{"formula": "CaYAu2In4", "sg": "Amm2", "xc": "r2SCAN meta-GGA", "plasma frequency [eV]": 3.51, "rms Fermi velocity [×10⁵ m/s]": 6.82, "resistivity times mean free path [×10⁻¹⁶ Ω m²]": 28.5, "lowest plasma frequency [eV]": 3.14, "highest plasma frequency [eV]": 3.89, "resistivity times mean free path along best axis [×10⁻¹⁶ Ω m²]": 23.0}
{"formula": "CaGa4La", "sg": "Immm, No. 71", "xc": "r2SCAN meta-GGA", "plasma frequency [eV]": 2.51, "rms Fermi velocity [×10⁵ m/s]": 3.68, "resistivity times mean free path [×10⁻¹⁶ Ω m²]": 31.6, "lowest plasma frequency [eV]": 1.85, "highest plasma frequency [eV]": 3.10, "resistivity times mean free path along best axis [×10⁻¹⁶ Ω m²]": 21.5}
{"formula": "BiSc4Te3", "sg": "Cmmm, No. 65", "xc": "r²SCAN+rVV10", "plasma frequency [eV]": 4.08, "rms Fermi velocity [×10⁵ m/s]": 5.03, "resistivity times mean free path [×10⁻¹⁶ Ω m²]": 15.8, "lowest plasma frequency [eV]": 4.07, "highest plasma frequency [eV]": 4.11, "resistivity times mean free path along best axis [×10⁻¹⁶ Ω m²]": 15.7}
{"formula": "YSi3", "sg": "Cmcm", "xc": "r2SCAN meta-GGA", "plasma frequency [eV]": 5.06, "rms Fermi velocity [×10⁵ m/s]": 7.78, "resistivity times mean free path [×10⁻¹⁶ Ω m²]": 15.9, "lowest plasma frequency [eV]": 2.72, "highest plasma frequency [eV]": 6.06, "resistivity times mean free path along best axis [×10⁻¹⁶ Ω m²]": 11.8}